Calculated properties

We ran r2SCAN on Nd2PmPa3O12 in Fddd and found that its crystal density is 8.95 g/cc and its decomposition energy (negative if stable) is 22 meV atom⁻¹.
When the (111) surface plane of SmCo2RuB2 in No. 65 is calculated with RPBE, the RPBE E_ads(N2, molecular) is -0.90 eV.
When Ti3W4C7 in No. 146 is calculated with r2SCAN, the average volume per atom is 10 Å³ per atom.
We ran r2SCAN+rVV10 on Cs3NaCd4Te6 in C2 and found that its average volume per atom is 37 Å³ per atom.
When CsBa6Zr7O21 in R-3 is calculated with PBEsol, the average volume per atom is 15 Å³ per atom.
We ran r2SCAN+rVV10 on CsMgScSe3 in No. 63 and found that its theoretical energy gap is 2.1 eV.
We ran HSEsol on Ag4PbMg7Ga4Se16 in No. 81 and found that its magnetization M is 0.0 μ_B/atom.
We ran r2SCAN+rVV10 on the (001) surface of TlDyP2Se6 in P21 (remark: 4f levels left out) and found that its valence band maximum below the vacuum level is 5.1 eV.
We ran r2SCAN on Mn4AlN5 in No. 166 and found that its maximum on-site magnetic moment is 3.31 μB, its μ_0M_s is 0.00 T, its unsigned degree of spin polarisation at E_F is 0.00 % and its FM stabilisation energy against the most favourable competing order is -107 meV per magnetic atom.
When Cl on S's site in Cd4SeS3 in Pmn21 is calculated with a hydrogen-like model (on r2SCAN's band mass) (remark: a hydrogen-like estimate), the donor transition level of the dopant below the conduction-band minimum is 0.03 eV and the deepest defect energy level (above the VBM or below the CBM, whichever is closer) is 0.03 eV.
We ran PBEsol on KV2O5 in No. 59 and found that its E_form is -2.4 eV per atom.
We ran r2SCAN+rVV10 on the (11-26) surface plane of W6TeBr3Cl7 in No. 155 (remark: may be polar) and found that its E_surf is 0.4 J/m².